* tetragonal SrCa2BiN3 (P4mm): r²SCAN magnetic moment per atom 0.00 μB per atom
* (010) orthorhombic TlAuO2 surface (Cmcm): r²SCAN surface formation energy 0.16 J m-2